Computed values

When ULi2GeTe4 [P2/m] is calculated with r2SCAN+rVV10, the heat of formation is -0.8 eV atom⁻¹. When C6H4N2O [P21/c] is calculated with r2SCAN+SOC, the valence-band spin splitting is 0.00 meV, the valence-band spin-splitting strength αv is 0.00 eV Å, the spin splitting ΔCB is 0.00 meV and the spin-splitting coefficient α for conduction electrons is 0.00 eV Å. When ordered Y3PtTe1.5Se0.5 [C2/m] is calculated with r2SCAN+rVV10, the average imaginary part of the interband relative permittivity (800–2500 nm) is 18. We ran r2SCAN+rVV10 on Rb2SeS3 [C2/c] and found that its me* (3° from [101]) is 0.37 m₀, its me*[010] is 4.6 m₀ and its conduction-band effective mass along the [10−1] axis is 24 m₀. When InBiSe2 [R3m] is calculated with r2SCAN shifted to the HSE06 gap+SOC, the refractive index in the long-wavelength limit is 5.23, the high-frequency relative permittivity is 27.3, the refractive index at 589 nm is 3.91, the long-wavelength birefringence is 0.371, the optical birefringence at 589 nm is 0.227 and the direct-transition absorption onset at α = 1 × 10⁴ cm⁻¹ is 0.29 eV. We ran r2SCAN+rVV10 on ordered In0.5Ga0.5Te0.5Se0.5 [P3m1] and found that its shear elastic modulus is 14.8 GPa, its Young's modulus is 37.4 GPa, its Poisson coefficient is 0.26, its mass density is 5.43 g/cm^3, its bulk modulus B is 23.0 GPa and its universal anisotropy index (5G_V/GR + KV/KR − 6) is 2.1. We ran r2SCAN+rVV10 on Fr3RbTe2 [P-4m2] and found that its splitting of the top two valence bands is 0.01 eV. When UOIBr2 [C2/m] is calculated with r2SCAN+rVV10 shifted to the HSE06 gap, the refractive index (589 nm, 35° from c) is 2.36, the n (λ = 589 nm, E at 12° to b) is 2.52 and the refractive index na at 589 nm is 3.11. When WCsO2F3 [Imma] is calculated with r2SCAN shifted to the HSE06 gap, the direct-transition absorption onset at α = 1 × 10⁴ cm⁻¹ is 5.99 eV, the calculated blueshift of the absorption onset from the bandgap is 0.21 eV, the direct-transition absorption onset at α = 10 × 10⁴ cm⁻¹ is 6.07 eV, the direct absorption coefficient at 589 nm is 0.00 per μm and the theoretical maximum power conversion efficiency of a 0.5 μm thick solar cell from direct absorption is 0.0 %. When Ta2MoGa [P4/mmm] is calculated with r²SCAN, the unscreened plasma frequency is 4.41 eV, the √⟨v_F²⟩ is 4.43 ×10⁵ m/s, the ρλ is 12.4 ×10⁻¹⁶ Ω m², the ωp,min is 4.01 eV, the maximum plasma frequency is 4.60 eV and the ρλ product along the best axis is 11.7 ×10⁻¹⁶ Ω m². When Na2Ag3Cl8 [C2/m] is calculated with r2SCAN+rVV10, the largest sphere-integrated spin magnetic moment is 0.33 Bohr magnetons. When ZnSr2BaO4 [Cmcm] is calculated with HSE, the calculated bandgap is 4.3 eV. We ran r2SCAN+U+rVV10 shifted to the HSE06 gap on Tl2VBr2Cl4 [Immm] and found that its refractive index na at 589 nm is 2.75, its real part of the refractive index for E ∥ b at 589 nm is 2.51 and its c-axis refractive index at 589 nm is 2.66. When PtCoTeO6 [P42nm] is calculated with r2SCAN+U, the Co spin moment magnitude (with SOC) is 2.56 Bohr magnetons. When C6H12N4O6 [P21/c] is calculated with r2SCAN+rVV10, the ΔE_hull is 96 meV/atom, the cohesion energy is 4.59 eV atom⁻¹ and the mass density is 1.53 g/cm^3. We ran r²SCAN on La2MgGa4Al3 [P-4m2] and found that its maximum ρλ over the transport axes is 27.3 ×10⁻¹⁶ Ω m². We ran r²SCAN on BiIn3La12 [P4/mmm] and found that its 5d-projected local density of states at the Fermi level per eV per lanthanum atom is 1.25, its 4f-projected local density of states at the Fermi level per eV per lanthanum atom is 0.13, its 5s-projected local density of states at the Fermi level per eV per indium atom is 0.014, its 5p-projected local density of states at the Fermi level per eV per indium atom is 0.57, its 6s-projected local density of states at the Fermi level per eV per bismuth atom is 0.011 and its 6p-projected local density of states at the Fermi level per eV per bismuth atom is 0.22. When V3OF5 [C2/m] is calculated with r2SCAN+U, the B/G is 2.99, the longitudinal elastic wave velocity (vl) is 6.69 km/s, the speed of sound (transverse waves) is 3.22 km/s, the mean sound velocity vm is 3.62 km/s, the Debye temp. is 472 K and the κph,min is 1.4 W/(m K). When BaAg3S3 [P63/m] is calculated with r2SCAN+rVV10, the unscreened plasma frequency is 2.07 eV, the √⟨v_F²⟩ is 3.20 ×10⁵ m/s, the ρλ is 39.0 ×10⁻¹⁶ Ω m², the ωp,min is 1.03 eV, the maximum plasma frequency is 3.28 eV and the ρλ product along the best axis is 16.5 ×10⁻¹⁶ Ω m². We ran r²SCAN on IrMn5Ti6 [Immm] and found that its heat of formation is -0.3 eV atom⁻¹. We ran r²SCAN on BiIrY [P-62m] and found that its lightness (L*) is 70, its redness (a*) is 4, its b* is -8 and its chroma (C*ab) is 8. When Pt14TiMg [P4/mmm] is calculated with r²SCAN, the NN Pt–Pt separation is 2.74 Å, the nearest-neighbour bond length d(Ti–Pt) is 2.74 Å and the nearest-neighbour bond length d(Mg–Pt) is 2.76 Å. We ran r2SCAN+U on TiNaK2F6 [Immm] and found that its nearest-neighbour bond length d(Ti–F) is 1.96 Å, its nearest-neighbour bond length d(Na–F) is 2.21 Å and its nearest-neighbour bond length d(K–F) is 2.92 Å. When Sc2MgS [R-3m] is calculated with r²SCAN, the imaginary part of the dielectric constant due to interband transitions at 3 eV is 6.9 and the imaginary part of the dielectric constant due to interband transitions at 5 eV is 5.1. We ran r2SCAN+rVV10 on Sr2Sn(Se4)(OH)6·6H2O [P-1] and found that its number of electrons in occupied 5s states per Sn atom is 0.7, its band center ε_5s − E_VBM of occupied Sn states is -8.81 eV, its number of electrons in occupied 5p states per Sn atom is 1.0, its band center ε_5p − E_VBM of occupied Sn states is -6.19 eV, its number of electrons in occupied 2p states per O atom is 5.1 and its band center ε_2p − E_VBM of occupied O states is -4.95 eV. When Pt6NiMg5 [Immm] is calculated with r²SCAN, the maximum ρλ over the transport axes is 31.7 ×10⁻¹⁶ Ω m². When Rb3Li2TiF9 [P-3m1] is calculated with r²SCAN, the number of electrons in occupied 4p states per Rb atom is 6.0, the band center ε_4p − E_VBM of occupied Rb states is -7.32 eV, the number of electrons in occupied 3d states per Ti atom is 1.8, the band center ε_3d − E_VBM of occupied Ti states is -3.92 eV, the number of electrons in occupied 2p states per F atom is 5.7 and the band center ε_2p − E_VBM of occupied F states is -2.08 eV. When SnPd6Ti3 [P-1] is calculated with r²SCAN, the number of electrons in occupied 3d states per Ti atom is 2.7, the EF-referenced center of mass of the occupied Ti 3d partial DOS is -2.09 eV, the number of electrons in occupied 4d states per Pd atom is 9.3, the EF-referenced center of mass of the occupied Pd 4d partial DOS is -3.64 eV, the number of electrons in occupied 5s states per Sn atom is 1.4 and the EF-referenced center of mass of the occupied Sn 5s partial DOS is -8.13 eV. When La2Pd6Si [Immm] is calculated with r²SCAN, the unscreened free-carrier plasma energy ħω_p is 2.63 eV, the minimum unscreened ħω_p over polarizations is 2.37 eV, the lowest bulk plasmon energy is 11.34 eV, the solar energy absorption of an opaque layer is 47 %, the visible light transmittance of a 10 nm film is 30 % and the bandwidth of hyperbolic dispersion is 0.00 eV. When GaCa2SbSe5 [Cmc21] is calculated with r2SCAN+rVV10, the B/G is 1.99, the longitudinal elastic wave velocity (vl) is 4.08 km/s, the speed of sound (transverse waves) is 2.24 km/s, the mean sound velocity vm is 2.50 km/s, the Debye temp. is 255 K and the κph,min is 0.56 W/(m K). We ran r²SCAN on ZnOsFe [P4/nmm] and found that its shear elastic modulus is 100 GPa, its Young's modulus is 251 GPa, its Poisson coefficient is 0.25, its mass density is 12.8 g/cm^3, its bulk modulus B is 166 GPa and its universal anisotropy index (5G_V/GR + KV/KR − 6) is 0.65. We ran r2SCAN+rVV10 on LaCa2NaSe4 [P2/m] and found that its conduction-band effective mass along the [101] axis is 0.34 m₀, its me*[010] is 0.36 m₀ and its conduction-band effective mass along the [10−1] axis is 4.1 m₀.